Calculations on wurtzite-structure AlN with 33.3% of its cation sites occupied by Y ((0001) film, -1% epitaxial strain, one Al32Y16N48 SQS supercell) with r²SCAN+rVV10 yield an ECN of Al of 3.9, a d_mean(Al), bond length of 1.915 Å, an ECN of Y of 4.0, a d_mean(Y), bond length of 2.220 Å, an ECN of N of 3.4 and a d_mean(N), bond length of 1.959 Å.
Calculations on rs-MgO (strained (001) film, lattice-matched in plane to NbN, I4/mmm structure) with PBEsol (remark: not checked against measurements) yield a lowest optical phonon frequency at q = 0 (16-atom cell, no non-analytic correction) of 212 cm^-1 and a Gamma-point frequency of the top optical branch (16-atom cell, nonanalytic term omitted) of 568 cm^-1.
Calculations on In on W's site next to a vacancy of W in W in Im-3m (in the lowest form on its migration path) with r2SCAN (remark: the same calculation in PBEsol missed its lab check) yield a V_rel of -2.3 Å3.
Calculations on a surface Si atom (bonded to 3 Co and Si, and to O of the adsorbate; level with the adsorbate-free surface's top heavy atom) beside reacted H2O2 (split into OH (on Si) and OH (on Co and Si)) on bare CoSi2(111), ending in a Si-Co-Si trilayer (coverage 0.91 per nm²) with PBEsol ΔSCF on r²SCAN+rVV10 geometries (remark: its lab check passed, but had no case like this; other products may be lower) yield an EB(Si 2p3/2) (EF = 0, calibrated to one experimental line) of 99.76 eV and a XPS chemical shift of Si 2p3/2 from the substrate component of 0.18 eV.
Calculations on Si substituting for Y in C-type Y2O3 (charge -1, on the Y site with 6 O at 2.25 to 2.33 Å, atom: O with 1 Si at 1.70 Å and 3 Y at 2.40 to 2.47 Å, 1.7 Å from the defect) with r2SCAN yield a ground-state q_Bader(O) of -1.59 e and a change in O Bader charge relative to the perfect crystal of -0.12 e.
With transition-state theory on optB88-vdW//r²SCAN+rVV10, we obtain for the reaction N-H* + MoO2Cl2 → N-MoO2Cl* + HCl at a full inhibitor layer of acetic acid (bound by AcOH + NH2* → C2H3O2* + NH3; 4.3 per nm²), less one molecule per cell, on amorphous Si3N4 with 4.3 NH2 and 4.3 NH per nm² (1.16 nm² cell, gas at 10 Pa) (remark: not checked against measurements; its edge-sharing tetrahedra may be unusually reactive; one patch of a glass that a learned potential made; the slab has a lower form; with estimated vibrations) an Arrhenius Ea of the reaction from the adsorbed state at 400 °C of 1.18 eV, a log10 of the rate constant from the adsorbed state in s⁻¹ at 400 °C of 4.4, a log10 of the back-reaction rate constant in s⁻¹ at 400 °C of 9.9, an Arrhenius activation energy for desorption of the gaseous product at 400 °C of 0.40 eV, a log10(k_des/s⁻¹) of the gaseous product at 400 °C of 12.4 and a log10 of the reactive sticking probability at 400 °C of -3.7.
With scalar-relativistic PBE0, we obtain for an isolated Be⁰–Mg⁰ atom pair (lowest state found, E(AB) − E(A) − E(B)) (remark: not checked against measurements) a pair interaction energy at an interatomic distance of 0.05 Å of 9945.3 eV, a pair interaction energy at an interatomic distance of 0.07 Å of 6378.2 eV, a pair interaction energy at an interatomic distance of 0.1 Å of 3826.6 eV, a pair interaction energy at an interatomic distance of 0.125 Å of 2697.4 eV, a pair interaction energy at an interatomic distance of 0.15 Å of 1986.4 eV and a pair interaction energy at an interatomic distance of 0.2 Å of 1185.7 eV.
Calculations on the band of the antisymmetric deformation of CH3 bonded to Si (6 modes per cell) at the reacting site after the step O-H* + SiMe3(NMe2) → O-SiMe3* + HNMe2 on hydroxylated MgO(111), with 13.1 bridging OH per nm² (cell area 0.9 nm²) with r²SCAN+rVV10 (remark: not checked against measurements; the product may have lower forms) yield a surface-normal component of the infrared intensity per cell of 6.4 km/mol.